Simulation summary

crystal & symmetry & case & method & result \\
\hline
bismuth scandium oxide & R3c & biaxially strained by -1.5% in the (0001) plane, cell otherwise fixed & PBE & energy relative to the unstrained cell 6.788 meV/atom; mean in-plane stress, positive in tension -5.415 GPa \\
GeSi7 & R3m & -2.25% biaxial strain in the (0001) plane, other dimensions held & PBEsol & calculated smallest direct gap 1.553 eV \\